Calculated properties

At the DFT-r2SCAN level, SrPd2AsP (space group I4mm) shows a Sr 4d partial density of states at the Fermi level per eV per Sr atom of 0.25, a Pd 4d partial density of states at the Fermi level per eV per Pd atom of 0.34, an As 4s partial density of states at the Fermi level per eV per As atom of 0.042, an As 4p partial density of states at the Fermi level per eV per As atom of 0.37 and a P 3p partial density of states at the Fermi level per eV per P atom of 0.37.
According to r2SCAN+rVV10, Ba2YIn2Bi4 (space group C2/m) has a lightness (L*) of 73, a CIELAB a* of 0.00, a yellowness (b*) of -4 and a C* (CIELAB color) of 4.